{"compound": "LiLu4AlS8", "space_group": "F-43m", "method": "GGA-PBEsol", "electron effective mass m* [m₀]": 0.39}
{"compound": "LaBi2RuO6", "space_group": "R3", "method": "PET-OMat-S (machine-learned potential)", "elastic stiffness constant C11 [GPa]": 133.0, "elastic stiffness constant C12 [GPa]": 130.1, "elastic stiffness constant C13 [GPa]": 75.74, "elastic stiffness constant C33 [GPa]": 109.7, "elastic stiffness constant C44 [GPa]": 27.46}
{"compound": "SnReS3Se", "space_group": "P3m1", "method": "PBE+D3(BJ)", "formation energy per atom [eV atom⁻¹]": -0.21}
{"compound": "In2GeSiO7", "space_group": "Cm", "system": "+2% biaxial strain in the (010) plane", "method": "r²SCAN", "remark": "doubtful", "harmonic average of the effective mass of holes over crystal directions [m₀]": 2.133}
{"compound": "VNbO4", "space_group": "P21", "system": "no spin", "method": "LDA", "remark": "doubtful: it includes the strain energy of another functional's geometry", "total energy referenced to the ferromagnetically initialised calculation [meV per V atom]": 109.9}
{"compound": "W3MoS8", "space_group": "Imm2", "method": "GFN1-xTB (tight binding)", "harmonic average of the effective mass of holes over crystal directions [m₀]": 0.753}
{"compound": "Mg2CeLa", "space_group": "Fm-3m", "system": "-0.5% biaxial strain in the (001) plane", "method": "PET-OMat-S (machine-learned potential)", "elastic strain energy [meV/atom]": 0.120, "average in-plane stress (tensile positive) [GPa]": -0.126}
{"compound": "SrPbZr2O6", "space_group": "Pmm2", "system": "-1.6% biaxial strain in the (010) plane", "method": "GGA-PBE", "maximum first-shell bond length around oxygen [Å]": 2.156, "out-of-plane strain normal to (010) [%]": 1.082}
{"compound": "NiAgCu2", "space_group": "R-3m", "method": "GGA-PBEsol", "net spin moment [μB per atom]": 0.04}
{"compound": "CoAgAl", "space_group": "P3m1", "system": "+0.8% biaxial strain in the (0001) plane", "method": "GGA-PBE", "V/N [Å³ per atom]": 14.7}
{"compound": "TiPdAgIn", "space_group": "F-43m", "method": "PET-MAD-S 1.6 (machine-learned potential)", "wavenumber of the lowest-lying optical phonon at the Brillouin zone centre (negative if imaginary) [cm^-1]": 127.9}
{"compound": "Al3PAs2", "space_group": "P3m1", "system": "+0.5% biaxial strain in the (11-20) plane", "method": "GGA-PBE", "out-of-plane strain normal to (11-20) [%]": -0.287}